{"formula": "RhNiTiMg", "sg": "No. 216", "xc": "r2SCAN", "ε″ (interband, 3 eV)": 17, "ε″ (interband, 5 eV)": 7.8}
{"formula": "GaAg6Mg2", "sg": "No. 136", "xc": "r2SCAN", "ε″ (interband, 3 eV)": 7.7, "ε″ (interband, 5 eV)": 3.2}
{"formula": "Ga5CuCa6", "sg": "No. 65", "xc": "r2SCAN", "ε″ (interband, 3 eV)": 7.6, "ε″ (interband, 5 eV)": 4.7}
{"formula": "Al2SrGe2", "sg": "No. 139", "xc": "r2SCAN", "ε″ (interband, 0.5 eV)": 7.0, "ε″ (interband, 0.75 eV)": 3.5, "ε″ (interband, 1 eV)": 4.4, "ε″ (interband, 1.25 eV)": 6.0, "ε″ (interband, 1.5 eV)": 7.5, "ε″ (interband, 2 eV)": 13}
{"formula": "Pd3CoFe2", "sg": "No. 65", "xc": "r2SCAN", "ε″ (interband, 0.5 eV)": 27, "ε″ (interband, 0.75 eV)": 25, "ε″ (interband, 1 eV)": 29, "ε″ (interband, 1.25 eV)": 32, "ε″ (interband, 1.5 eV)": 31, "ε″ (interband, 2 eV)": 24}
{"formula": "GaZn2CuLa", "sg": "No. 44", "xc": "r2SCAN", "ε″ (interband, 0.5 eV)": 67, "ε″ (interband, 0.75 eV)": 54, "ε″ (interband, 1 eV)": 38, "ε″ (interband, 1.25 eV)": 26, "ε″ (interband, 1.5 eV)": 18, "ε″ (interband, 2 eV)": 17}
{"formula": "MnCoSi", "sg": "P-62m", "xc": "r2SCAN", "ε″ (interband, 0.5 eV)": 19, "ε″ (interband, 0.75 eV)": 18, "ε″ (interband, 1 eV)": 21, "ε″ (interband, 1.25 eV)": 28, "ε″ (interband, 1.5 eV)": 23, "ε″ (interband, 2 eV)": 25}
{"formula": "Nb2Ta3B6", "sg": "No. 65", "xc": "r2SCAN", "ε″ (interband, 0.5 eV)": 68, "ε″ (interband, 0.75 eV)": 47, "ε″ (interband, 1 eV)": 33, "ε″ (interband, 1.25 eV)": 28, "ε″ (interband, 1.5 eV)": 25, "ε″ (interband, 2 eV)": 19}
{"formula": "PtCa6Ba2", "sg": "No. 225", "xc": "r2SCAN", "ε″ (interband, 3 eV)": 3.9, "ε″ (interband, 5 eV)": 2.5}
{"formula": "ScAg3", "sg": "Pm-3n", "xc": "r2SCAN", "ε″ (interband, 3 eV)": 11, "ε″ (interband, 5 eV)": 6.1}
{"formula": "C10H10AuN2O2S8", "sg": "No. 14", "xc": "r2SCAN+rVV10", "ε″ (interband, 0.5 eV)": 8.1, "ε″ (interband, 0.75 eV)": 0.33, "ε″ (interband, 1 eV)": 1.8, "ε″ (interband, 1.25 eV)": 0.66, "ε″ (interband, 1.5 eV)": 0.63, "ε″ (interband, 2 eV)": 4.2}
{"formula": "PdRhB", "sg": "No. 43", "xc": "r2SCAN", "ε″ (interband, 3 eV)": 12, "ε″ (interband, 5 eV)": 9.4}
{"formula": "Pt3Rh3V2", "sg": "No. 187", "xc": "r2SCAN", "ε″ (interband, 0.5 eV)": 87, "ε″ (interband, 0.75 eV)": 59, "ε″ (interband, 1 eV)": 45, "ε″ (interband, 1.25 eV)": 49, "ε″ (interband, 1.5 eV)": 52, "ε″ (interband, 2 eV)": 60}
{"formula": "LaYNi4Sn2", "sg": "P-6m2", "xc": "r2SCAN", "ε″ (interband, 3 eV)": 7.8, "ε″ (interband, 5 eV)": 8.5}
{"formula": "GaLa2Te", "sg": "No. 123", "xc": "r2SCAN+rVV10", "ε″ (interband, 0.5 eV)": 41, "ε″ (interband, 0.75 eV)": 29, "ε″ (interband, 1 eV)": 21, "ε″ (interband, 1.25 eV)": 11, "ε″ (interband, 1.5 eV)": 10, "ε″ (interband, 2 eV)": 9.8}
{"formula": "PtNiGe2", "sg": "No. 31", "xc": "r2SCAN", "ε″ (interband, 0.5 eV)": 54, "ε″ (interband, 0.75 eV)": 32, "ε″ (interband, 1 eV)": 20, "ε″ (interband, 1.25 eV)": 21, "ε″ (interband, 1.5 eV)": 22, "ε″ (interband, 2 eV)": 22}